Q: What does harmonic transition-state theory on optB88-vdW//rev-vdW-DF2 give for the elementary step CH3C(CH2)N* → CH3C(CH)N* + H* on Si-terminated MoSi2(10-11) (hexagonal phase) (remark: the same calculation in rev-vdW-DF2 missed its lab check on barriers)?
A: The log₁₀ of the forward rate constant kf (s⁻¹) at 200 °C is 3.6, the log₁₀ of the forward rate constant kf (s⁻¹) at 300 °C is 5.2, the log₁₀ of the forward rate constant kf (s⁻¹) at 400 °C is 6.3 and the log10(k_rev/s⁻¹) at 300 °C, per site at unit coverages is 2.6.

Task: estimate the harmonic transition-state theory on RPBE//rev-vdW-DF2 result for C2H5* + O* → C2H4* + OH* on Rh(211).
Answer: lg(kf/s⁻¹) at 200 °C, site-normalised, unit coverages -0.9, lg(kf/s⁻¹) at 300 °C, site-normalised, unit coverages 1.4, lg(kf/s⁻¹) at 400 °C, site-normalised, unit coverages 3.0 and log10(k_rev/s⁻¹) at 300 °C, per site at unit coverages -2.0

Task: estimate the harmonic transition-state theory on rev-vdW-DF2 result for *CH3CH2CH2CH2 → *CH3CH2CH2CH + *H over Ni(111) (remark: this method missed its lab check on barriers).
Answer: log₁₀ of the forward rate constant kf (s⁻¹) at 200 °C 9.2, log₁₀ of the forward rate constant kf (s⁻¹) at 300 °C 9.9, log₁₀ of the forward rate constant kf (s⁻¹) at 400 °C 10.4 and log10(k_rev/s⁻¹) at 300 °C, per site at unit coverages 7.4

Q: What does harmonic transition-state theory on rev-vdW-DF2 give for the surface step MoO2Br2* + Si* → MoO2Br* + SiBr* on an Mo(110) slab carrying 10.7 preadsorbed Si atoms per nm² (slab cell with a surface area of 1.12 nm²) (remark: this method missed its lab check on clean surfaces' barriers; an adsorbed state may be short-lived; the surface itself rearranges; only an estimate, as no saddle converged; may be too fast, as any rise to the separated fragments isn't counted)?
A: The lg(kf/s⁻¹) at 200 °C, site-normalised, unit coverages is 8.0, the lg(kf/s⁻¹) at 300 °C, site-normalised, unit coverages is 8.7 and the lg(kf/s⁻¹) at 400 °C, site-normalised, unit coverages is 9.1.